DFT results

When Y2PdPt3Ge4 [P-4m2] is calculated with r2SCAN, the electrons per atom (filled shells, Ge 4s) is 1.4, the band centre from the Fermi level (filled shells, Ge 4s) is -9.52 eV, the electrons per atom (filled shells, Ge 4p) is 2.9 and the band centre from the Fermi level (filled shells, Ge 4p) is -4.05 eV.
When Ba2NO3Pu [No. 71] is calculated with r2SCAN, the electrons per atom (filled shells, Ba 5p) is 5.9, the band centre from the valence band top (filled shells, Ba 5p) is -12.39 eV, the electrons per atom (filled shells, Pu 6d) is 1.6, the band centre from the valence band top (filled shells, Pu 6d) is -3.58 eV, the electrons per atom (filled shells, Pu 5f) is 4.9 and the band centre from the valence band top (filled shells, Pu 5f) is -1.30 eV.
When CdCs2HfTe4 [No. 70] is calculated with r²SCAN+rVV10, the field gradient Vzz (Hf) is -4.49 ×10²¹ V/m², the field gradient's asymmetry (Hf) is 0.76, the quadrupole coupling size (Hf) is 366 MHz, the highest NQR line (Hf) is 73.5 MHz, the field gradient Vzz (Te) is 22.7 ×10²¹ V/m² and the field gradient's asymmetry (Te) is 0.05.
When BiLaRh4 [No. 216] is calculated with r2SCAN, the states at the Fermi level is 0.48 per eV per atom.
We ran r²SCAN+rVV10 on Br8KLaPb2 [No. 10] and found that its nearest neighbours (La–Br) is 2.93 Å, its nearest neighbours (Pb–Br) is 2.94 Å and its nearest neighbours (K–Br) is 3.18 Å.
We ran r2SCAN on B4HfTi2 [No. 71] (remark: metallic, and in good metals electrons carry most of the heat) and found that its bulk over shear modulus is 1.04, its longitudinal sound speed is 8.49 km/s, its transverse sound speed is 5.51 km/s, its mean sound speed is 6.05 km/s, its Debye temperature is 827 K and its minimum lattice thermal conductivity is 2.3 W/(m K).
When CuIr3Rh2 [No. 15] is calculated with r2SCAN, the states at Fermi level with spin-orbit coupling is 1.12 per eV per atom and the cohesive energy with spin-orbit coupling is 5.57 eV/atom.
We ran r2SCAN on IrSe2Te [No. 1] and found that its electrons per atom (filled shells, Ir 5d) is 7.8, its band centre from the Fermi level (filled shells, Ir 5d) is -3.25 eV, its electrons per atom (filled shells, Te 5s) is 1.9, its band centre from the Fermi level (filled shells, Te 5s) is -11.91 eV, its electrons per atom (filled shells, Te 5p) is 3.9 and its band centre from the Fermi level (filled shells, Te 5p) is -3.87 eV.
When Ta2CoSi2 [C2/m] is calculated with r2SCAN, the mean Bader charge (Ta) is 1.10 e, the mean Bader charge (Co) is -0.87 e and the mean Bader charge (Si) is -0.67 e.
We ran r2SCAN on CeHf2N4 [No. 63] and found that its field gradient Vzz (Hf) is 8.05 ×10²¹ V/m², its field gradient's asymmetry (Hf) is 0.98, its quadrupole coupling size (Hf) is 656 MHz and its highest NQR line (Hf) is 126 MHz.
We ran r2SCAN on Pd5CuAu4 [P4/mmm] and found that its volume is 16 Å³ per atom.
When Cu2KS4V [No. 40] is calculated with r2SCAN, the nearest neighbours (V–S) is 2.15 Å, the nearest neighbours (Cu–S) is 2.27 Å and the nearest neighbours (K–S) is 3.33 Å.
When Al5Pd4Y2 [No. 69] is calculated with r2SCAN, the nearest neighbours (Pd–Al) is 2.50 Å and the nearest neighbours (Y–Pd) is 3.08 Å.
When Fe4P12Zr [No. 204] is calculated with r2SCAN, the absorption of a small sphere in water (400 to 700 nm) is 6.8 μm²/μm³ and the absorption of a small sphere in water (700 to 1350 nm) is 3.0 μm²/μm³.
We ran r2SCAN on C2NO3Zr6 [No. 12] (remark: metallic, and in good metals electrons carry most of the heat) and found that its bulk over shear modulus is 1.88, its longitudinal sound speed is 7.21 km/s, its transverse sound speed is 4.02 km/s, its mean sound speed is 4.48 km/s, its Debye temperature is 574 K and its minimum lattice thermal conductivity is 1.6 W/(m K).
When Bi2LaSb2 [No. 63] is calculated with r²SCAN+rVV10, the resistivity times mean free path along worst axis is 135 ×10⁻¹⁶ Ω m².